Simulation summary

When monoclinic NdCuS2 in P21/c is calculated with r2SCAN+rVV10 (remark: 4f moments left out), the net spin moment is 0.0 μ_B/atom. We ran r²SCAN on orthorhombic GaAlN2 in Pna21 and found that its bulk modulus B0 is 204 GPa. When LuAg16B15Se32 in I-4 is calculated with r2SCANh, the calculated bandgap energy is 2.5 eV. In experiments on YMn2O5 (Pbam), the optical gap is 1.21 eV. We ran HSE06 on mullite-type YMn2O5 and found that its calculated bandgap energy is 3.2 eV.